Computed values

Compound & Symmetry & System & Functional & Net spin moment of the cell [μB] & Largest spin moment on one atom [μB] \\
\hline
Si₂SSe₃ & Cm, #8 & substitutional As on the Se site (site 3 of 3), site fraction 1/18 & r2SCAN+D3(BJ) & 1 & 0.375 \\